First-principles data

1. alpha-cristobalite SiO2 (101) surface carrying 4.9 × 10¹⁴ single silanols/cm², band of the O-H stretch of hydrogen-bonded OH bonded to Si (2 modes per cell) at the reacting site before the step Hf-O-H* + InMe3 → Hf-O-InMe2* + CH4 (earlier: HfCl4 binds at O-H and loses Cl as HCl, then H2O replaces the grafted group's Cl with OH, releasing HCl (three times)), 1.6 nm² cell: rev-vdW-DF2 (remark: not checked against measurements) out-of-plane IR intensity per cell 440 km/mol
2. monoclinic HfO2 in P21/c, N on O's site next to Zr on Hf's site, charge +2, spin 1/2, on the O site with 3 Hf at a mean 2.08 Å, about C1 symmetry, nucleus: O with 3 Hf at 2.05 to 2.11 Å, 2.69 Å from the atom with the most spin: r2SCAN on HSE06 geometries ¹⁷O quadrupole coupling constant -0.79 MHz, spin-up minus spin-down electron count in the atom's Voronoi cell 0.032 electrons